MgO (Fm-3m), interstitial Cl | DD-RSH-CAM (remark: the guest may have taken a host atom's site; this charge state isn't settled) | nearest-neighbour Cl–Mg distance, charge state +3: 2.32 Å